gaseous GeEtCl3⁻, doublet, anion of: trichloro(ethyl)germane / ωB97X-D3(BJ) / lowest spin population on an individual chlorine atom from Hirshfeld analysis 0.08 / highest Hirshfeld spin population among the chlorine atoms 0.19
gaseous Si(iPr)Cl3⁻, doublet, anion of: trichloro(isopropyl)silane / ωB97X-D3(BJ) / lowest spin population on an individual chlorine atom from Hirshfeld analysis 0.05 / highest Hirshfeld spin population among the chlorine atoms 0.18
gaseous WFCl2⁻, quintet, anion of: dichlorofluorotungsten / ωB97X-D3(BJ) (remark: a ground state's spin is unsure) / lowest spin population on an individual chlorine atom from Hirshfeld analysis 0.14 / highest Hirshfeld spin population among the chlorine atoms 0.16
gaseous SnHCl3⁻, doublet, anion of: trichlorohydridotin / ωB97X-D3(BJ) / lowest spin population on an individual chlorine atom from Hirshfeld analysis 0.15 / highest Hirshfeld spin population among the chlorine atoms 0.17
gaseous WOCl4(PMe3)⁺, doublet, in loosely held pieces, cation of: tetrachlorooxo(trimethylphosphine)tungsten / ωB97X-D3(BJ) / lowest spin population on an individual chlorine atom from Hirshfeld analysis 0.01 / highest Hirshfeld spin population among the chlorine atoms 0.04
gaseous Ta(NEt)Cl3⁻, doublet, anion of: trichloro(ethylimido)tantalum / ωB97X-D3(BJ) / lowest spin population on an individual chlorine atom from Hirshfeld analysis 0.02 / highest Hirshfeld spin population among the chlorine atoms 0.08
gaseous WF2Cl4⁺, doublet, cation of: tetrachlorodifluorotungsten / ωB97X-D3(BJ) / lowest spin population on an individual chlorine atom from Hirshfeld analysis 0.00 / highest Hirshfeld spin population among the chlorine atoms 0.50
gaseous TaMeCl4⁻, doublet, anion of: tetrachloro(methyl)tantalum / ωB97X-D3(BJ) / lowest spin population on an individual chlorine atom from Hirshfeld analysis 0.00 / highest Hirshfeld spin population among the chlorine atoms 0.07